Simulation summary

Within r2SCAN, Ge2Y (No. 141) (-2% (001) biaxial strain) is found to have an atomic volume of 21.1 Å³/atom. Within PET-OMAD-S (machine-learned potential), GaHgLa (No. 194) is found to have an atomic volume of 24.2 Å³/atom. Al3Ga2Mg3Pd (No. 189) was studied in PBEsol, where its atomic volume equals 17.7 Å³/atom. Within MACE-MPA-0 (machine-learned potential), Ga2O6Sr3 (No. 139) is found to have a shear modulus (VRH average) of 52.66 GPa, a Young's modulus (Voigt–Reuss–Hill average) of 136.4 GPa, a c11 of 160.2 GPa, a c12 of 122.1 GPa, a c13 of 56.95 GPa and a c33 of 206.1 GPa. Within r2SCAN, In2Ga4SeS5 (Cm) is found to have a calculated bandgap of 1.50 eV. zinc monoxide (No. 160) (-3% (10-10) biaxial strain) was studied in HSE06, where its lattice constant c equals 30.66 Å, its density ρ equals 5.781 g cm⁻³, its average distance from each atom to its closest neighbor equals 1.967 Å, its shortest Zn–neighbor distance in the first coordination shell equals 1.966 Å, its distance from zinc to the furthest atom in its first coordination sphere equals 1.974 Å and its relative change in the (10-10) interplanar spacing equals 3.259 %. In experiments on unstrained ZnO (zincite, P63mc), the density is 5.7 g/cm³. Fe3Ni5 (Cmmm) was studied in SevenNet-l3i5 (machine-learned potential), where its bulk modulus equals 209 GPa. Within r2SCAN+rVV10, C10H10Cl2HgN6O2 (P-1) (at 4.5 GPa) is found to have an electron effective mass m* of 4.37 m_0.